The etch step F2(g) → F (on a further Si) + F (on the site's neighbour Ge and the site's own Si), with the surface's Ge-Si (the named bond) parted (the first reaction of F2 near the Si-Ge back bond of (*Ge)2(*GeF)SiF; Ge in place of three of the site's Si neighbours) on Si(100)-(2×1), with one F on each dimer atom (1.18 nm² cell) was studied in HSE06-D3(BJ)//r2SCAN+rVV10 (remark: its k-points omit Γ, so the gap may be too wide), where its calculated initial thin-slab band gap including surface states equals 1.89 eV, its E_HOMO − E_vac of the slab before reaction equals -7.17 eV, its LUMO level of the slab before the etch step (E_vac = 0) equals -5.28 eV and its calculated electronic gap of the thin slab model with surface-bound products, counting surface states equals 1.53 eV.
The etch step (*N)SiF3 + HCl(g) → *NH + SiClF3(g) (HCl breaking the last Si-N back bond; once the site has reacted with 2 HF; the site also has a dative bond to *NH2) on β-Si3N4(10-10) with 4.5 NH2 and 4.5 NH per nm² (1.32 nm² cell) was studied in HSE06-D3(BJ)//r2SCAN+rVV10, where its calculated initial thin-slab band gap including surface states equals 4.70 eV, its E_HOMO − E_vac of the slab before reaction equals -5.64 eV, its LUMO level of the slab before the etch step (E_vac = 0) equals -0.94 eV, its calculated electronic gap of the thin product slab (surface states included, no gas-phase products present) equals 4.51 eV, its slab HOMO energy vs. vacuum after reaction, with any gas-phase product removed equals -5.39 eV and its lowest unoccupied energy level of the slab relative to vacuum after the reaction step and removal of any gaseous product equals -0.88 eV.